First-principles data

- Pt2Si (space group I4/mmm): r²SCAN-L formation energy from the elements -0.6 eV atom⁻¹; vs measured: formation enthalpy = -213.4 kJ/mol